First-principles data

crystal; system; functional; remark; relative energy of the transition state (zero: separated neutral dangling bond and H2O gas molecule) [eV]; relative energy of the final state (zero: separated neutral dangling bond and H2O gas molecule) [eV]
threefold-coordinated Ga atom with one dangling bond and three As neighbours, near the interface between HfO2 and GaAs(110); 1.0 Å into the GaAs from interface 2, the lower (110) face of GaAs against HfO2, total charge 0, reaction: Ga• + H2O → Ga-OH + H; HISS; "one path at one site in one model; the dangling bond's spin starts on another atom; the released atom ends up bonded, not free; not checked against measurements"; 0.71; -0.42